Calculated properties

Calculations on a (100)-oriented AlGaAu2Ba surface (space group P4/nmm) (film thickness 4.6 Å) with DFT (PBEsol) yield a calculated band gap of 0.00 eV. With DFT (PBEsol), we obtain for Co7Ti5 (space group P-3m1) a calculated band gap of 0.00 eV. With SOGGA, we obtain for the (001) surface of CoNi2Al4 (space group C2/m) (12.4 Å film) (remark: doubtful: it includes the strain energy of another functional's geometry) a surface energy of 2.66 J/m². With DFT-LDA, we obtain for Y4GeBi2Te (space group P2/m) a density of states within about 0.4 eV of the Fermi level of 0.234 states/eV per atom. Calculations on a neutral Ta vacancy (14-fold site) in Ta3Ni2 (space group I4/mmm) (25-atom cell) with DFT-LDA yield a density of states within about 0.4 eV of the Fermi level of 0.821 states/eV per atom. Calculations on a (100)-oriented SnGaPd2Sr surface (space group P4/nmm) (film thickness 6.9 Å) with r2SCAN meta-GGA yield a work function of 3.61 eV. Calculations on magnesium-site rhenium in NiAs-type magnesium telluride (sublattice concentration 1/18) with SCAN+rVV10 (remark: doubtful: it includes the strain energy of another functional's geometry) yield a substitution energy of 5.01 eV. Calculations on a (10-11)-oriented hexagonal zirconium monoxide surface (film thickness 7.8 Å) with HSE06 hybrid DFT yield a density of states within about 0.2 eV of the Fermi level of 0.199 states/eV per atom. Calculations on Si substituting for Zn in stannite Cu2ZnGeSe4 (space group I-42m) (1 in 4) with r2SCAN meta-GGA yield a lattice constant a of 5.641 Å, a lattice constant c of 11.09 Å, a mean distance from the doped site to its 4 nearest neighbours of 2.310 Å and a change in volume per atom of 1.273 %. Experiment gives La2W3O12 (C2/c) a formation enthalpy of -4540 kJ/mol, or -2.768 eV/atom. With DFT (PBEsol), we obtain for lanthanum(III) tungstate (space group C2/c) a formation energy of -2.69 eV per atom. With r2SCAN meta-GGA, we obtain for a (110)-oriented BiMnO4 surface (space group I41/amd) (film thickness 10.2 Å) a surface energy of 0.52 J/m². Calculations on Ag2Cd3Pd4 (space group Immm) with r2SCAN meta-GGA yield a mean distance from Cd to its 12 nearest neighbours of 2.883 Å.